orthorhombic ordered CaCd0.5Zn0.5Se2 (Pmm2) by r2SCAN50 -> median of the energy distribution of optical transitions 8.846 eV
tetragonal ordered Mg0.5Cd0.25Hg0.25Te (I-4), -3% biaxial strain in the (001) plane by HSE06 -> ε⊥ (normal to the (001) plane) 3.781 %